{"formula": "ScNi₂Si₂", "sg": "I4/mmm", "xc": "PBEsol", "c-axis resistivity scaling figure of merit (ρ_0λ) [10⁻¹⁶ Ω m²]": 6.439}
{"formula": "TiPtSi", "sg": "P6₃mc", "case": "in the TiCoSi lattice", "xc": "r2SCAN", "c-axis resistivity scaling figure of merit (ρ_0λ) [10⁻¹⁶ Ω m²]": 21.49}
{"formula": "BaMgPt2Si", "sg": "I-4m2", "xc": "r2SCAN", "c-axis resistivity scaling figure of merit (ρ_0λ) [10⁻¹⁶ Ω m²]": 26.41}
{"formula": "HfNi₂P₂", "sg": "P-3m1", "xc": "PBEsol", "c-axis resistivity scaling figure of merit (ρ_0λ) [10⁻¹⁶ Ω m²]": 7.392, "Poisson's ratio (Voigt–Reuss–Hill average)": 0.325, "v_L (polycrystal) [km s⁻¹]": 5.660, "polycrystalline transverse sound velocity [km s⁻¹]": 2.880, "Debye temperature (elastic) [K]": 400.1}
{"formula": "MgTi", "sg": "P-6m2", "xc": "r2SCAN", "c-axis resistivity scaling figure of merit (ρ_0λ) [10⁻¹⁶ Ω m²]": 369.9}
{"formula": "V₂In", "sg": "I4/mmm", "case": "+1.5% axial strain in the [001] direction", "xc": "r²SCAN+rVV10", "c-axis resistivity scaling figure of merit (ρ_0λ) [10⁻¹⁶ Ω m²]": 53.01, "strain energy [meV/atom]": 1.854, "longitudinal stress in uniaxial tension (+) or compression (−) [GPa]": 2.467}
{"formula": "ZnLaSn", "sg": "P4/nmm", "case": "in the MgLaSn lattice", "xc": "r2SCAN", "c-axis resistivity scaling figure of merit (ρ_0λ) [10⁻¹⁶ Ω m²]": 31.21}
{"formula": "SrIr₂As₂", "sg": "I4/mmm", "case": "in the SrNi₂As₂ lattice", "xc": "r2SCAN", "c-axis resistivity scaling figure of merit (ρ_0λ) [10⁻¹⁶ Ω m²]": 14.55}